Computed values

With PBEsol on r2SCAN+rVV10 geometries, we obtain for a (110)-stacked superlattice of perovskite-structured SrTiO3 and SrZrO3 (period of 2 and 2 cation planes, no applied stress, Pc, pseudocubic lattice vectors with a ≤ b) (remark: not checked against measurements) an average BEC of Sr along a of 2.51 e, a mean strontium dynamical effective charge along the b axis of 2.51 e, an average c-axis Born charge of strontium of 2.52 e, an average BEC of Ti along a of 6.34 e, a mean titanium dynamical effective charge along the b axis of 6.34 e and an average c-axis Born charge of titanium of 5.44 e.